DFT results

crystal; space group; case; functional; remark; surface energy γ [J/m2]
Ti₂NbRu₆Al₃; P-3m1; (10-10) surface, 7.4 Å thick; r2SCAN meta-GGA; -; 2.88
WPtAu; P4/nmm; (110) surface, 9.8 Å film; vdW-DF3-opt2; doubtful: it includes the strain energy of another functional's geometry; 2.49
Cs₂Al₂P₂S; C2/m; (110) surface, 11.2 Å thick; SevenNet-l3i5 (machine-learned potential); -; 0.29
PtNiZn₃; C2/c; (010) surface, 13.6 Å thick; DFT-LDA; doubtful: it includes the strain energy of another functional's geometry; 1.70
In₂Ga₃N₃As₂; Cm; (010) surface, 7.2 Å thick; r2SCAN meta-GGA; -; 0.65
MnFe₂Ni; R-3m; (11-20) surface, 3.6 Å thick; PET-OMat-S (machine-learned potential); -; 2.50
Ti₃Se₄; C2/m; (010) surface, 8.7 Å thick; optPBE-vdW; doubtful: it includes the strain energy of another functional's geometry; 0.84
YPdGa; Pnma; (001) surface, 7.5 Å film; r2SCAN meta-GGA; -; 1.57
GdB₂; P6/mmm; (11-20) surface, 4.9 Å thick; PET-OMat-S (machine-learned potential); -; 1.55
Rh₂ZnSn₄; R-3m; (10-11) surface, 11.1 Å thick; r2SCAN meta-GGA; -; 0.85
ordered Cd₀.₅Zn₀.₅S; I-42d; (110) surface, 4.0 Å thick; r2SCAN meta-GGA; -; 0.41
Pd₂AuCu₃; P4/mmm; (110) surface, 6.4 Å thick; PET-OMAD-S (machine-learned potential); -; 1.46
CdSn₄Se₅; I4/m; (100) surface, 14.0 Å thick; HSE06 hybrid DFT; doubtful: it includes the strain energy of another functional's geometry; 0.21
Fe₅Co₃PdNi; P4mm; (110) surface, 3.8 Å thick; HISS; doubtful: it includes the strain energy of another functional's geometry; 1.92
Hf₄CoP; P4/mcc; (101) surface, 4.0 Å thick; r2SCAN meta-GGA; -; 1.91
AlSiCN; P3m1; (11-20) surface, 6.2 Å thick; r2SCAN meta-GGA; -; 2.62
CoPTe; P2₁/c; (110) surface, 12.2 Å thick; MACE-MPA-0 (machine-learned potential); -; 0.87
TlCrOsO₆; P312; (11-20) surface, 5.1 Å thick; GGA-PBEsol; -; -0.07
MgIr2O6; P42/mnm; (001) surface, 9.3 Å film; MACE-MPA-0 (machine-learned potential); -; 1.62
Sc₅RhAg₄; P4/mmm; (101) surface, 13.0 Å thick; HSE06 hybrid DFT; doubtful: it includes the strain energy of another functional's geometry; 1.35
YZn₂Ga; P6₃/mmc; (10-10) surface, 7.4 Å thick; r²SCAN+D3(BJ)-ATM; -; 1.55
BaPb₃; R-3m; (0001) surface, 22.9 Å thick; GGA-PBEsol; -; 0.44
Y₄N₃; I4/mmm; (100) surface, 4.9 Å thick; HSEsol; doubtful: it includes the strain energy of another functional's geometry; 1.08
La₂Rh₂Pd; P4/mbm; (101) surface, 3.4 Å thick; PET-OMat-S (machine-learned potential); -; 0.84
NaPoSe₂; I4₁/amd; (101) surface, 5.3 Å thick; r²SCAN+D3(BJ)+SOC; doubtful: it includes the strain energy of another functional's geometry; 0.42
L12 Pt₃Ag; Pm-3m; (311) surface, 5.9 Å thick; r2SCAN meta-GGA; -; 1.79
2H-BaNiO₃; -; (11-20) surface, 11.2 Å thick; GGA-PBEsol; -; 0.90
ZrGa₂Al; I-4m2; (100) surface, 3.9 Å thick; MS-B86bl; doubtful: it includes the strain energy of another functional's geometry; 1.63
Al₂B₂P₃As; P3m1; (11-20) surface, 8.8 Å thick; PET-MAD-S 1.6 (machine-learned potential); -; 0.42
Ba4LaO5; I4; (100) surface, 4.3 Å film; HSE06 hybrid DFT; doubtful: it includes the strain energy of another functional's geometry; 0.49
SrOsO₃; C2/m; (001) surface, 16.4 Å thick; HSE06 hybrid DFT; doubtful: it includes the strain energy of another functional's geometry; 0.68
Sc₂ZrN₂; R-3m; (11-20) surface, 11.2 Å thick; GGA-PBEsol; -; 2.24